AuCu3-type lanthanum tristannide by rSCAN -> average Fermi velocity 6.534 10⁵ m/s
ScZrRuAu (P4mm), on the lattice of ScZrRuRh by HSE12 (remark: doubtful) -> average Fermi velocity 6.119 10⁵ m/s
orthorhombic Ba2 Ca1 Sr1 (No. 35) by r²SCAN+SOC (remark: doubtful) -> average Fermi velocity 2.297 10⁵ m/s
tetragonal Au2 Cu1 Mo1 (No. 99) by WC (remark: doubtful) -> average Fermi velocity 4.065 10⁵ m/s
cubic Au2 Ga1 Zr1 (No. 225) by HISS+SOC (remark: doubtful) -> average Fermi velocity 9.091 10⁵ m/s
MgScSi2 (P4/mmm), on the lattice of MgScGe2 by AM05 (remark: doubtful) -> average Fermi velocity 6.174 10⁵ m/s
ZrS (P4/nmm), +1% biaxial strain in the (001) plane by DFT-HSE06 (remark: doubtful) -> average Fermi velocity 5.529 10⁵ m/s
trigonal Ba1 La1 (No. 164), constrained to the BaSr lattice by DFT-HSE06 (remark: doubtful) -> average Fermi velocity 1.823 10⁵ m/s
orthorhombic Ga1 In1 La1 Sn1 (No. 47) by DFT-PBEsol (remark: doubtful) -> average Fermi velocity 5.838 10⁵ m/s
tetragonal Cd1 Nb1 Ni2 (No. 123), constrained to the CdNbPt2 lattice by DFT-PBEsol (remark: doubtful) -> average Fermi velocity 3.676 10⁵ m/s
tetragonal Ag1 In1 Ni2 (No. 123) by DFT-r2SCAN (remark: doubtful) -> average Fermi velocity 4.609 10⁵ m/s
L12 Pt3Ag (Pm-3m) by DFT (LDA) -> average Fermi velocity 4.454 10⁵ m/s
hexagonal palladium monotelluride, uniaxially strained by -0.75% along [0001] by r²SCAN+SOC (remark: doubtful) -> average Fermi velocity 5.353 10⁵ m/s
hexagonal Ga2 Zr1 (No. 191) by rMS-RPBEl (remark: doubtful) -> average Fermi velocity 4.941 10⁵ m/s
tetragonal La2 Sc1 Y1 (No. 119) by mBEEF -> average Fermi velocity 2.469 10⁵ m/s
tetragonal Ag1 Ca1 Mg1 (No. 107) by DFT-r2SCAN -> average Fermi velocity 5.854 10⁵ m/s, intraband plasma frequency ω_p (isotropic average) 5.162 eV, ab-plane unscreened plasma frequency 5.353 eV, intraband plasma energy for polarisation parallel to the c axis 4.756 eV, directionally averaged resistivity–mean free path product 14.92 10⁻¹⁶ Ω m², in-plane ρ_0 × λ (⊥ c) 14.46 10⁻¹⁶ Ω m²